Simulation summary

| Formula | Space group | System | Functional | Remark | Result |
|---|---|---|---|---|---|
| a-InGaO (In:Ga = 1:1) | - | Ga atom (bonded to 4 O; 2.98 Å from the defect) at an O vacancy with one H 4.3 Å away (charge -1; as H on metal; the missing O was bonded to 1 In and 2 Ga; the metals nearest to the vacant site are Ga at 1.6 Å, Ga at 1.7 Å, In at 1.8 Å, Ga at 2.7 Å and Ga at 4.2 Å) | LAK on r2SCAN geometries | such values missed their lab check; a learned potential made the glass; metals trap two of the electrons, and in HSE06 such forms are almost never as stable as charge +1 | ⁷¹Ga QCC (C_Q) -12.0 MHz |
| zinc-blende-type ZnO alloyed with Na and Sc at cation fractions of 25% and 25%, respectively | - | zero external stress, random alloy modelled by one Zn$_{24}$Na$_{12}$Sc$_{12}$O$_{48}$ SQS | DFT (r2SCAN) | not checked against measurements | lattice parameter a 4.729 Å |
| GaP | - | $\mathrm{Mg_{Ga}}$–$\mathrm{Mg_{Ga}}$ complex, charge -1, spin 1/2, about C2v symmetry, nucleus: Mg with 4 P at 2.45 to 2.49 Å, part of the defect, 2.49 Å from the atom with the most spin, mean of 2 alike | PBEsol on HSE06 geometries | probably depends on the cell's size | ²⁵Mg nuclear quadrupole coupling constant 4.54 MHz; integrated spin magnetization in the atom's Voronoi volume 0.022 electrons |
| ZrSiO$_{4}$ (amorphous) | - | reaction Si-O + NH3 → Si-NH2 + H-O of one molecule with one Si-O bond, one typical bond, r(Si–O) = 1.68 Å, CN(attacked Si) = 4 O, CN(leaving O) = 2 Si + 1 Zr, θ at O = 87°, 123° relative to the bond | transition-state theory on r2SCAN+rVV10 | not checked against measurements; a learned potential made the glass; other bonds change too; the highest of 3 saddles; includes the molecule's move from another atom, where it may react more easily; rough, as the saddle's unstable mode wasn't resolved; a higher saddle may lie on the way; no tunnelling or back reaction | lg A at 25 °C (prefactor A in s⁻¹, incl. ZPVE contribution) 12.9; lg A at 400 °C (prefactor A in s⁻¹, incl. ZPVE contribution) 12.7; lg A at 900 °C (prefactor A in s⁻¹, incl. ZPVE contribution) 12.7 |
| underdense amorphous InGaZnO$_{4}$ of density 4.75 g/cm³ | - | O atom (bonded to 1 In and 2 Ga; 3.71 Å from the defect) at an O vacancy holding two H (charge 0; as two H on metals; the missing O was bonded to 2 In, 1 Ga and 1 Zn; nearest metals In at 2.0 Å, Ga at 2.3 Å, Zn at 2.6 Å, In at 2.6 Å and Zn at 3.5 Å) | HSE06 on r2SCAN geometries | such values missed their lab check; a learned potential made the glass; includes a lasting rearrangement of the glass | ¹⁷O quadrupolar coupling constant C_Q 5.08 MHz |
| ordered Hf$_{0.5}$Zr$_{0.5}$O$_{2}$ | Pc, no. 7 | $\mathrm{Si_{Hf}}$ center, N↑ − N↓ equivalent to 0 μB at q = 0 and 1 μB at q = -1, higher-lying local minimum at q = 0 | DD-r2SCAN | such values missed their lab check | Franck–Condon energy E$_{FC}$ in final charge state 0, from the ground-state geometry of initial charge state -1 2.17 eV; S (q = 0, from the q = -1 geometry) 47; effective vibrational energy ħΩ of the charge 0 state along the 0/-1 configuration coordinate 43 meV; effective vibrational energy ħΩ of the charge -1 state along the 0/-1 configuration coordinate 27 meV |
| wurtzite ZnO | P63mc | Pb on Zn's site, neutral, 1e20 defects/cm³ | r2SCAN + T-matrix and Boltzmann transport | this method missed its lab check; the longest shear waves are probably too slow | average phonon-defect scattering rate at 0.5 THz 0.20 ns⁻¹; average phonon-defect scattering rate at 1 THz 13 ns⁻¹ |
| amorphous 2:1:3 indium-gallium-zinc oxide | - | In atom (bonded to 6 O; 2.65 Å from the defect) at interstitial H (charge +1; as a hydroxyl; nearest metals Zn at 2.3 Å, Ga at 2.5 Å, Ga at 2.6 Å, In at 2.6 Å and In at 2.9 Å) | LAK on r2SCAN geometries | such values missed their lab check, which had only other elements; a learned potential made the glass | ¹¹⁵In nuclear quadrupole coupling constant (C_Q) 212 MHz |